DFT results

With r2SCAN+rVV10, we obtain for trigonal W₂MoSe₄S₂ (P3m1) a mean Bader charge (W) of 1.16 e, a mean Bader charge (Mo) of 1.34 e, a mean Bader charge (Se) of -0.57 e and a mean Bader charge (S) of -0.68 e.
Calculations on AgGa6Al12 (R-3) with DFT (r2SCAN) yield a bulk modulus of 71 GPa.
With r2SCAN+U shifted to the HSE06 gap, we obtain for langasite Ba₃Co₃(TeO₆)(PO₄)₂ an onset of direct absorption at 1 per μm of 4.77 eV, a calculated onset above band gap of 0.55 eV, an onset of direct absorption at 10 per μm of 5.10 eV, a direct absorption at 589 nm of 0.00 per μm and an efficiency of an ideal solar cell 0.5 μm thick by direct absorption of 0.0 %.
Calculations on Cu8As (I4/mmm) with DFT (r2SCAN) yield an absorption of a small sphere in water (400 to 700 nm) of 20 μm²/μm³ and an absorption of a small sphere in water (700 to 1350 nm) of 2.5 μm²/μm³.
With DFT (r2SCAN), we obtain for MnSc2HfS6 (R3) a nearest neighbours (Hf–S) of 2.51 Å, a nearest neighbours (Mn–S) of 2.52 Å and a nearest neighbours (Sc–S) of 2.55 Å.
With DFT (r2SCAN), we obtain for tetragonal Ir₂ZnB₂ (I4/mmm) a nearest neighbours (B–B) of 2.10 Å, a nearest neighbours (Ir–B) of 2.15 Å and a nearest neighbours (Ir–Zn) of 2.64 Å.
With r2SCAN+rVV10, we obtain for RbAgPuSe2S (P21/m) a band centre from the Fermi level (filled shells, Pu 5f) of -1.62 eV, an electrons per atom (filled shells, Se 4p) of 4.6, a band centre from the Fermi level (filled shells, Se 4p) of -2.14 eV, an electrons per atom (filled shells, S 3p) of 4.5 and a band centre from the Fermi level (filled shells, S 3p) of -2.73 eV.
Calculations on HfNiCuSi2 (I-4m2) with DFT (r2SCAN) yield a resistivity times mean free path along worst axis of 16.9 ×10⁻¹⁶ Ω m².